α-cristobalite SiO2(101) with 4.9 single silanols per nm², O atom (in C3H7O2V; bonded to V) of the adsorbed product of the step O-VO(OiPr)2* + H → O-VO(OiPr)* + iPrOH (earlier: VO(OiPr)3 binds at O-H and loses OiPr as iPrOH), coverage 0.61 per nm²
functional: r²SCAN+rVV10
remark: the product may have lower forms
bond length d(O-V): 1.58 Å
vertical distance above the highest heavy atom of the adsorbate-free surface: 2.2 Å